Q: What does HSE06 hybrid DFT give for MoAu2O4 in Fd-3m?
A: The theoretical band gap Eg is 2.0 eV.

Q: What does r2SCAN meta-GGA give for La3B2C2N2 in C2/m (+1% biaxial strain in (100), no Poisson relaxation)?
A: The theoretical band gap Eg is 0.0 eV.

Q: What does r2SCAN meta-GGA give for ZnBeSe2 in Cm?
A: The theoretical band gap Eg is 2.9 eV.

Q: What does HSE06 hybrid DFT give for ordered In0.25Ga0.75P in P-4m2 (lattice parameters set to InAl3P4 values)?
A: The theoretical band gap Eg is 2.2 eV.

Q: What does PBE0 give for NbCuO3 in P2_1/c (+1.6% biaxial strain parallel to (100))?
A: The theoretical band gap Eg is 2.6 eV.
Experiment gives unstrained NbCuO3 (phase not stated) a band gap of 2.0 eV (approximate).

Q: What does HSE06 hybrid DFT give for Zn4SSe2Te in Pmm2 (under 4 GPa)?
A: The theoretical band gap Eg is 2.0 eV.

Task: estimate the HSE06+D3(BJ) result for PtZr2HfSe8 in P2/m.
Answer: theoretical band gap Eg 1.0 eV

Q: What does HSE06 hybrid DFT give for Cu2TlCsF4 in I222?
A: The theoretical band gap Eg is 3.5 eV.

Task: estimate the HSE06 hybrid DFT result for Pb5S2SeTe2 in I4mm (under 0.5 GPa).
Answer: theoretical band gap Eg 0.9 eV

Task: estimate the r2SCAN meta-GGA result for Ga2AlAs3 in Cmc21 (Cmc21 order with 56% unlike pairs).
Answer: theoretical band gap Eg 1.3 eV

Task: estimate the DFT (PBEsol) result for Al8Cu4Np in I4/mmm (+4.5% biaxial strain in (001), no Poisson relaxation).
Answer: theoretical band gap Eg 0.0 eV

Q: What does HSE06 hybrid DFT give for FeTiN in P4/nmm (↑↑ spin arrangement)?
A: The theoretical band gap Eg is 0.0 eV.

Q: What does HSE06 hybrid DFT give for Au2InLuBa2Te6 in C2/m?
A: The theoretical band gap Eg is 0.4 eV.

Task: estimate the TASK result for NbAlO4 in P2/c.
Answer: theoretical band gap Eg 4.2 eV

Q: What does r2SCAN meta-GGA give for Nb7Co6 in R-3m (at 12 GPa)?
A: The theoretical band gap Eg is 0.0 eV.

Task: estimate the HSE06+D3(BJ) result for SnZrS2Te2 in P-3m1.
Answer: theoretical band gap Eg 0.0 eV